DFT results

* FeGe2 in C2/m: HSE06 density of states N(E) averaged over approximately E$_{F}$ ± 0.2 eV 0.243 states/eV per atom, DOS spin polarization near E$_{F}$ -9.05 %, largest local spin magnetic moment μ$_{spin}$ 1.773 μ_B [experiment: FeGe2 (I4/mcm): ordered moment = 1 μB (for Fe, 4.2 K, approximate)]
* RuFe2Al3 in P4/mmm: PBEsol lowest zone-centre optic mode frequency (negative when imaginary) 148.8 cm-1